Computed values

Calculations on a 2D slab of Sb2SeTe2 (uniaxial ε = -0.75% along the shortest lattice translation) with WC (remark: doubtful) yield an IP of 4.82 eV.
With GGA-PBE, we obtain for a 2D slab of PtPdSe2S2 (uniaxial ε = +0.5% along the shortest lattice translation) (remark: doubtful) an IP of 5.70 eV.
With GGA-PBE, we obtain for a 2D slab of BiSbS3 an IP of 6.24 eV.
Calculations on a 2D slab of ordered Sn0.5Ge0.5S (ε_yy = +1.5%, other strain components zero, y in-plane and ⊥ shortest lattice vector) with LDA yield an IP of 5.18 eV.